DFT results

substitutionally doped 2H-WS<sub>2</sub> (P63/mmc, I on S, site fraction 6.25%, N_I = 2.3×10²¹ cm⁻³), bulk layered crystal, periodic array of neutral dopants, at the undoped r2SCAN+rVV10 lattice; r2SCAN+rVV10 (remark: not checked against measurements; rough, as the carriers share unlike valleys); direction-averaged linear strain of the lattice at zero stress 1.252 %; strain along the c axis if the cell were allowed to relax 2.985 %; relative linear expansion perpendicular to c expected on cell optimization 0.385 %; relative change in lattice parameter per unit dopant concentration 5.45 Å3; calculated energy gap change attributable purely to doping-induced lattice strain 0.151 eV
2H-MoS2 (P63/mmc) with Te on 6.25% of the S sites (2.3×10²¹ cm⁻³), bulk layered crystal, periodic array of neutral dopants, at the undoped r2SCAN+rVV10 lattice, no spin-orbit coupling; TASK on r2SCAN+rVV10 geometries (remark: not checked against measurements); energy of the conduction valley at K relative to the valley between Γ and K (undoped host) -0.072 eV; change on doping in the energy of the conduction valley at K relative to the valley between Γ and K 0.160 eV
bare (110) face of GaAs, surface Ga atom (bonded to 3 As, and to O of the adsorbate; 0.4 Å below the adsorbate-free surface's top heavy atom; one of 3 alike) beside reacted N2O (split into N2 (with no bond to the surface) and O (on Ga)), coverage 0.74 per nm²; HSE06 ΔSCF on r2SCAN+rVV10 geometries (remark: its lab check passed, but had no case like this; its calibration, in a metal, may not carry over; other products may be lower); BE(Ga 2p3/2) relative to E<sub>vac</sub> of the surface prior to adsorption (single-line experimental calibration) 1121.88 eV
Si<sub>3</sub>N<sub>4</sub> on polar-face Al<sub>0.25</sub>Ga<sub>0.75</sub>N, interstitial H (charge +1; 4.7 Å into the amorphous Si3N4 from the interface at the N face (000-1) of Al0.25Ga0.75N; nearest its centre are H at 0.0 Å, N at 1.0 Å and N at 1.9 Å) in a stack; PBEsol on HSE06 geometries (remark: atoms' shifts narrowly missed their lab check; one small model of the interface); initial-state Si 2p binding energy shift due to the defect, for a single atom 3.3 Å from the defect centre 0.37 eV; defect-induced initial-state N 1s binding-energy shift for one atom 3.4 Å from the defect center (lower-valued of 2 site types at that distance) 0.30 eV; initial-state N 1s core-level shift (CLS) in binding energy due to the defect for a single atom at 3.4 Å from its centre (higher in value of 2 inequivalent sites there) 0.45 eV
rutile GeO<sub>2</sub>, Cd dopant on a Ge site, charge 0, spin 1, about D2h symmetry, nucleus: Ge with 6 O at 1.84 to 1.93 Å, 2.94 Å from the atom with the most spin, mean of 2 alike; DD-PBE0 on HSE06 geometries (remark: the isotropic part lacks core polarization); ⁷³Ge Fermi contact hyperfine interaction 7.31 MHz; ⁷³Ge dipolar hyperfine constant T (A∥ = a<sub>iso</sub> + 2T) -0.02 MHz
zincite (ZnO), defect pair of a N dopant on an O site and an interstitial Li atom, charge 0, Cs symmetry; PBEsol at r2SCAN's lattice; interatomic distance d_N–Zn from the defect N, averaged over 4 adjacent Zn atoms 1.940 Å; interatomic distance d_Li–O from the defect Li, averaged over 2 adjacent O atoms 1.914 Å
bare rutile TiO2(110), ordered monolayer of the alcohol C8H18O (R-OH → RO* + H*, R = octyl, H* on a surface anion), 2.61 molecules per nm², 1 per cell; r2SCAN+rVV10 on rev-vdW-DF2 geometries (remark: this kind of calculation missed its lab check; sensitive to the slab's thickness; such changes were mostly too negative); work function shift relative to the uncoated surface, from the vacuum potential step in the absence of band bending -1.33 eV
β-phase Si<sub>3</sub>N<sub>4</sub> (0001) surface with areal densities of 6.0 NH<sub>2</sub>/nm² and 6.0 NH/nm², band of the N-H stretch of weakly hydrogen-bonded NH bonded to two Si (one mode per cell) at the reacting site after the step N-H* + SiHCl3 → N-SiHCl2* + HCl, 1.5 nm² cell; rev-vdW-DF2 (remark: not checked against measurements; the product may have lower forms); IR intensity per cell with the field normal to the surface 13 km/mol
intermediate in the aqueous cleavage of the Zn-O bond of Zn(OH)(H2O)2-OZn(OH)(H2O)2 (a cluster model of an oxide of In, Ga, Zn or Sn, such as IGZO or ITO) by Cl⁻, 3 further explicit waters, etchant at 1 mol/L, a path on which the metal first binds the new group; at this point: with the bond whole and a new group other than water on the metal; ωB97M-V/SMD//B3LYP-D4; Wiberg bond order (WBO) of the new zinc–chlorine bond 0.28
4H-SiC [P6<sub>3</sub>mc], interstitial As atom, 4H polytype, charge +5, no free-carrier scattering, 1e20 defects/cm³, averaged over directions; r2SCAN + T-matrix and Boltzmann transport (remark: this method missed its lab check on dopants that give free carriers; the defect's scattering is probably a little low); phonon thermal conductivity k<sub>ph</sub> at 300 K for a Casimir length of 20 nm 19.6 W/(m K); phonon thermal conductivity k<sub>ph</sub> at 300 K for a Casimir length of 100 nm 37.0 W/(m K); phonon thermal conductivity k<sub>ph</sub> at 300 K for a Casimir length of 1000 nm 71.1 W/(m K)
ferroelectric Pca2_1 ZrO<sub>2</sub>(001) film sandwiched between Mo(110) electrodes under short-circuit conditions, 8 cation planes thick, bcc Mo strained to fit the film, abrupt single-domain model, polarization counted from cubic fluorite, with 1/2 H added for each outermost cation at its top interface, polarized toward the top interface, at the interface that the polarization points toward; r2SCAN+rVV10 (remark: not checked against measurements; the film reconstructed here); number of contacts per unit area between film H and electrode Mo atoms 6.3 per nm²; shortest H(film)–Mo(electrode) distance 1.79 Å; average length of interfacial contacts between H atoms of the film and Mo atoms of the electrode 1.90 Å; number of contacts per unit area between film O and electrode Mo atoms 11.3 per nm²; shortest O(film)–Mo(electrode) distance 2.15 Å; average length of interfacial contacts between O atoms of the film and Mo atoms of the electrode 2.19 Å
the aqueous oxidation of the Si-H bond of Si(OSiH3)(SiH3)2-H (a cluster model of silicon's native oxide) by H2SO5, 3 further explicit waters, etchant at 1 mol/L, its parts already together, one-step oxidation; ωB97M-V/C-PCM//B3LYP-D4 (remark: this method missed its lab check; the change with temperature is unreliable); base-10 logarithm of the per-bond Eyring rate in s⁻¹ at 80 °C and a pre-associated etchant concentration of 1 mol L⁻¹ -7.9; base-10 logarithm of the per-bond Eyring rate in s⁻¹ at 130 °C and a pre-associated etchant concentration of 1 mol L⁻¹ -6.4